First-principles data

Calculations on WMnFeAl in F$\bar{4}$3m (+2% (001) biaxial strain) with PBEsol yield a computed E$_{gap}$ of 0.0 eV. With HSE06, we obtain for KBaP in F$\bar{4}$3m a computed E$_{gap}$ of 1.8 eV. Calculations on ordered Sc$_{0.5}$Al$_{0.5}$N in P$\bar{4}$m2 (+2% (001) biaxial strain) with evGW0@r2SCAN yield a computed E$_{gap}$ of 3.5 eV. Calculations on Zn2HfO4 in C2/m (+1% biaxial strain in the (010) plane) with HSE06 yield a computed E$_{gap}$ of 4.5 eV. Calculations on Re$_{5}$Ga in Cmmm with WC yield a computed E$_{gap}$ of 0.0 eV. Calculations on NbSTe in P3m1 with HSE06 yield a computed E$_{gap}$ of 0.0 eV. Calculations on Ti$_{8}$CN in Fm$\bar{3}$m with HISS yield a computed E$_{gap}$ of 0.0 eV. With SOGGA11, we obtain for Ni$_{4}$HgSb in C2/m a computed E$_{gap}$ of 0.0 eV. Calculations on LiGaTe$_{2}$ in R$\bar{3}$m with HSE06 yield a computed E$_{gap}$ of 0.0 eV. When LiGaTe2 (chalcopyrite, I-42d) is measured, the band gap is 2.31 eV. With r2SCAN0, we obtain for CsAuO2 in C2/m a computed E$_{gap}$ of 3.7 eV. With HSE06, we obtain for BaRh$_{2}$Sn in R$\bar{3}$m (+1.5% strain along [0001], no Poisson relaxation) a computed E$_{gap}$ of 0.0 eV. Calculations on Ag$_{2}$Zn$_{3}$Al in R$\bar{3}$m with PBEsol yield a computed E$_{gap}$ of 0.0 eV.